Calculated properties

r²SCAN predicts that RuPd$_{3}$Al$_{4}$ in P4/mmm, tetragonal has an electrons per atom (filled shells, Ru 4d) of 7.7, a band centre from the Fermi level (filled shells, Ru 4d) of -2.43 eV, an electrons per atom (filled shells, Pd 4d) of 9.4, a band centre from the Fermi level (filled shells, Pd 4d) of -4.06 eV, an electrons per atom (filled shells, Al 3p) of 2.1 and a band centre from the Fermi level (filled shells, Al 3p) of -4.24 eV.
r²SCAN predicts that BaPbPdF$_{6}$ in Aea2, orthorhombic has an electrons per atom (filled shells, Ba 5p) of 5.9, a band centre from the valence band top (filled shells, Ba 5p) of -10.73 eV, an electrons per atom (filled shells, Pb 6s) of 1.9, a band centre from the valence band top (filled shells, Pb 6s) of -5.60 eV, an electrons per atom (filled shells, Pb 6p) of 0.6 and a band centre from the valence band top (filled shells, Pb 6p) of -4.41 eV.
r2SCAN+rVV10 predicts that C$_{8}$H$_{16}$BrCoN$_{4}$O$_{5}$ in P2$_{1}$/m, monoclinic has an electrons per atom (filled shells, N 2p) of 3.1, a band centre from the valence band top (filled shells, N 2p) of -6.30 eV, an electrons per atom (filled shells, H 1s) of 0.6, a band centre from the valence band top (filled shells, H 1s) of -5.96 eV, an electrons per atom (filled shells, Co 3d) of 7.4 and a band centre from the valence band top (filled shells, Co 3d) of -2.03 eV.
r²SCAN gives La$_{3}$V$_{2}$N$_{6}$ in I4/mmm, tetragonal an electrons per atom (filled shells, N 2p) of 4.0 and a band centre from the Fermi level (filled shells, N 2p) of -3.76 eV.
r2SCAN+rVV10 gives C6H10Cl4CuN8 in P21/c an electrons per atom (filled shells, H 1s) of 0.7, a band centre from the valence band top (filled shells, H 1s) of -6.36 eV, an electrons per atom (filled shells, Cl 3p) of 5.4 and a band centre from the valence band top (filled shells, Cl 3p) of -2.34 eV.
r²SCAN gives AmPd2Au3 in P6/mmm an electrons per atom (filled shells, Am 6d) of 1.7, a band centre from the Fermi level (filled shells, Am 6d) of -3.49 eV, an electrons per atom (filled shells, Am 5f) of 6.8, a band centre from the Fermi level (filled shells, Am 5f) of -0.35 eV, an electrons per atom (filled shells, Pd 4d) of 9.4 and a band centre from the Fermi level (filled shells, Pd 4d) of -2.37 eV.
r²SCAN predicts that vanadium digermanide in P6$_{2}$22, hexagonal has an electrons per atom (filled shells, V 3d) of 4.1, a band centre from the Fermi level (filled shells, V 3d) of -1.79 eV, an electrons per atom (filled shells, Ge 4s) of 1.4, a band centre from the Fermi level (filled shells, Ge 4s) of -8.85 eV, an electrons per atom (filled shells, Ge 4p) of 2.7 and a band centre from the Fermi level (filled shells, Ge 4p) of -4.42 eV.
r2SCAN+rVV10 predicts that C$_{16}$H$_{14}$CuO$_{6}$ in P2$_{1}$/c, monoclinic has an electrons per atom (filled shells, Cu 3d) of 9.2, a band centre from the valence band top (filled shells, Cu 3d) of -2.12 eV, an electrons per atom (filled shells, H 1s) of 0.6, a band centre from the valence band top (filled shells, H 1s) of -5.75 eV, an electrons per atom (filled shells, C 2p) of 2.7 and a band centre from the valence band top (filled shells, C 2p) of -4.76 eV.
r²SCAN predicts that ordered Zr$_{2}$Sn$_{0.5}$Si$_{0.5}$ in P4/mcc, tetragonal has an electrons per atom (filled shells, Si 3p) of 3.0 and a band centre from the Fermi level (filled shells, Si 3p) of -2.85 eV.
r²SCAN predicts that Ti$_{4}$VGa$_{3}$ in I4/mcm, tetragonal has an electrons per atom (filled shells, Ti 3d) of 2.9, a band centre from the Fermi level (filled shells, Ti 3d) of -1.35 eV, an electrons per atom (filled shells, V 3d) of 3.9, a band centre from the Fermi level (filled shells, V 3d) of -1.33 eV, an electrons per atom (filled shells, Ga 4s) of 1.2 and a band centre from the Fermi level (filled shells, Ga 4s) of -6.72 eV.
r²SCAN gives RbNa$_{2}$AlF$_{6}$ in P2$_{1}$/c, monoclinic an electrons per atom (filled shells, Rb 4p) of 6.0, a band centre from the valence band top (filled shells, Rb 4p) of -7.11 eV, an electrons per atom (filled shells, Al 3p) of 0.5, a band centre from the valence band top (filled shells, Al 3p) of -2.61 eV, an electrons per atom (filled shells, F 2p) of 5.8 and a band centre from the valence band top (filled shells, F 2p) of -1.30 eV.
r2SCAN+U predicts that La$_{2}$FeGeO$_{6}$ in P$\bar{1}$, triclinic has an electrons per atom (filled shells, La 5d) of 1.1, a band centre from the valence band top (filled shells, La 5d) of -4.27 eV, an electrons per atom (filled shells, La 4f) of 0.2, a band centre from the valence band top (filled shells, La 4f) of -3.42 eV, an electrons per atom (filled shells, Fe 3d) of 6.2 and a band centre from the valence band top (filled shells, Fe 3d) of -3.48 eV.
r2SCAN+rVV10 gives C$_{10}$H$_{16}$N$_{6}$NiO$_{6}$ in P2$_{1}$/c, monoclinic an electrons per atom (filled shells, N 2p) of 3.5, a band centre from the valence band top (filled shells, N 2p) of -5.24 eV, an electrons per atom (filled shells, H 1s) of 0.6 and a band centre from the valence band top (filled shells, H 1s) of -6.17 eV.
r2SCAN+U gives Sr$_{2}$YCu$_{2}$CoO$_{7}$ in Ima2, orthorhombic an electrons per atom (filled shells, O 2p) of 5.2 and a band centre from the valence band top (filled shells, O 2p) of -3.15 eV.
r2SCAN+rVV10 predicts that Y$_{3}$NTe$_{3}$ in P2$_{1}$/c, monoclinic has an electrons per atom (filled shells, Te 5p) of 4.7 and a band centre from the valence band top (filled shells, Te 5p) of -2.13 eV.
r2SCAN+rVV10 predicts that MgTeO3·6H2O in R3 has an electrons per atom (filled shells, H 1s) of 0.4, a band centre from the valence band top (filled shells, H 1s) of -6.68 eV, an electrons per atom (filled shells, Te 5s) of 1.3, a band centre from the valence band top (filled shells, Te 5s) of -7.47 eV, an electrons per atom (filled shells, Te 5p) of 2.0 and a band centre from the valence band top (filled shells, Te 5p) of -3.36 eV.
r²SCAN gives Ca$_{4}$Pt$_{7}$Ge$_{6}$ in Im$\bar{3}$m, cubic an electrons per atom (filled shells, Pt 5d) of 9.0, a band centre from the Fermi level (filled shells, Pt 5d) of -3.83 eV, an electrons per atom (filled shells, Ge 4s) of 1.6, a band centre from the Fermi level (filled shells, Ge 4s) of -9.02 eV, an electrons per atom (filled shells, Ge 4p) of 3.1 and a band centre from the Fermi level (filled shells, Ge 4p) of -3.70 eV.
r²SCAN predicts that Sr2InSn5 in Immm has an electrons per atom (filled shells, In 5s) of 1.3, a band centre from the Fermi level (filled shells, In 5s) of -5.27 eV, an electrons per atom (filled shells, In 5p) of 2.1, a band centre from the Fermi level (filled shells, In 5p) of -3.03 eV, an electrons per atom (filled shells, Sn 5s) of 1.6 and a band centre from the Fermi level (filled shells, Sn 5s) of -7.03 eV.
r2SCAN+rVV10 predicts that C12H13N3O5 in P-1 has an electrons per atom (filled shells, N 2p) of 2.8 and a band centre from the valence band top (filled shells, N 2p) of -6.70 eV.
r²SCAN gives Rb$_{2}$PbW$_{3}$O$_{12}$ in R$\bar{3}$m, rhombohedral an electrons per atom (filled shells, Rb 4p) of 6.0, a band centre from the valence band top (filled shells, Rb 4p) of -8.98 eV, an electrons per atom (filled shells, Pb 6s) of 0.9, a band centre from the valence band top (filled shells, Pb 6s) of -6.88 eV, an electrons per atom (filled shells, Pb 6p) of 0.8 and a band centre from the valence band top (filled shells, Pb 6p) of -3.51 eV.
r²SCAN gives LaPdAl$_{3}$ in I4mm, tetragonal an electrons per atom (filled shells, Al 3p) of 2.1 and a band centre from the Fermi level (filled shells, Al 3p) of -2.77 eV.
r2SCAN+rVV10 predicts that Cs$_{3}$Pb$_{2}$Br$_{9}$ in P$\bar{3}$m1, trigonal has an electrons per atom (filled shells, Cs 5p) of 6.0, a band centre from the Fermi level (filled shells, Cs 5p) of -7.55 eV, an electrons per atom (filled shells, Pb 6s) of 1.7, a band centre from the Fermi level (filled shells, Pb 6s) of -7.62 eV, an electrons per atom (filled shells, Pb 6p) of 1.7 and an electrons per atom (filled shells, Br 4p) of 5.4.
r2SCAN+U gives CoGaAlO$_{4}$ in P4$_{1}$, tetragonal an electrons per atom (filled shells, Al 3p) of 0.6, a band centre from the valence band top (filled shells, Al 3p) of -4.94 eV, an electrons per atom (filled shells, O 2p) of 5.1 and a band centre from the valence band top (filled shells, O 2p) of -3.71 eV.
r²SCAN predicts that V12CrGe3 in Pmmm has an electrons per atom (filled shells, V 3d) of 4.0, a band centre from the Fermi level (filled shells, V 3d) of -1.57 eV, an electrons per atom (filled shells, Cr 3d) of 5.2, a band centre from the Fermi level (filled shells, Cr 3d) of -1.82 eV, an electrons per atom (filled shells, Ge 4s) of 1.3 and a band centre from the Fermi level (filled shells, Ge 4s) of -9.70 eV.
r²SCAN predicts that Y$_{8}$CoIn$_{3}$ in P6$_{3}$mc, hexagonal has an electrons per atom (filled shells, Y 4d) of 2.0, a band centre from the Fermi level (filled shells, Y 4d) of -1.45 eV, an electrons per atom (filled shells, Co 3d) of 7.8, a band centre from the Fermi level (filled shells, Co 3d) of -1.80 eV, an electrons per atom (filled shells, In 5s) of 1.2 and a band centre from the Fermi level (filled shells, In 5s) of -5.82 eV.
r²SCAN predicts that Na2Cu2ThS4 in C2/m has an electrons per atom (filled shells, Cu 3d) of 9.7, a band centre from the valence band top (filled shells, Cu 3d) of -2.08 eV, an electrons per atom (filled shells, Th 6d) of 2.4, an electrons per atom (filled shells, Th 5f) of 0.7, a band centre from the valence band top (filled shells, Th 5f) of -2.09 eV and an electrons per atom (filled shells, S 3p) of 4.8.
r2SCAN+rVV10 gives Li$_{2}$AgSbSe$_{4}$ in I$\bar{4}$, tetragonal an electrons per atom (filled shells, Ag 4d) of 9.8, a band centre from the valence band top (filled shells, Ag 4d) of -2.89 eV, an electrons per atom (filled shells, Sb 5s) of 1.4, a band centre from the valence band top (filled shells, Sb 5s) of -10.29 eV, an electrons per atom (filled shells, Sb 5p) of 2.6 and an electrons per atom (filled shells, Se 4p) of 4.8.
r²SCAN predicts that La$_{11}$Fe$_{4}$Ge$_{6}$ in C2/m, monoclinic has an electrons per atom (filled shells, La 5d) of 2.2, a band centre from the Fermi level (filled shells, La 5d) of -1.62 eV, an electrons per atom (filled shells, La 4f) of 0.2, a band centre from the Fermi level (filled shells, La 4f) of -1.15 eV, an electrons per atom (filled shells, Fe 3d) of 6.6 and a band centre from the Fermi level (filled shells, Fe 3d) of -2.58 eV.
r²SCAN predicts that Sc$_{4}$RhIr in C2/c, monoclinic has an electrons per atom (filled shells, Sc 3d) of 1.8, a band centre from the Fermi level (filled shells, Sc 3d) of -2.12 eV, an electrons per atom (filled shells, Rh 4d) of 8.4, a band centre from the Fermi level (filled shells, Rh 4d) of -3.10 eV, an electrons per atom (filled shells, Ir 5d) of 8.1 and a band centre from the Fermi level (filled shells, Ir 5d) of -3.09 eV.
r²SCAN predicts that La$_{8}$CoAl$_{2}$ in C2/m, monoclinic has an electrons per atom (filled shells, Al 3p) of 2.1 and a band centre from the Fermi level (filled shells, Al 3p) of -1.29 eV.
r2SCAN+rVV10 gives Sb$_{2}$XeF$_{16}$ in P$\bar{1}$, triclinic an electrons per atom (filled shells, F 2p) of 5.5 and a band centre from the valence band top (filled shells, F 2p) of -1.86 eV.
r²SCAN gives ScMg2Hf in P4mm an electrons per atom (filled shells, Sc 3d) of 2.0, a band centre from the Fermi level (filled shells, Sc 3d) of -0.97 eV, an electrons per atom (filled shells, Hf 5d) of 3.4 and a band centre from the Fermi level (filled shells, Hf 5d) of -1.15 eV.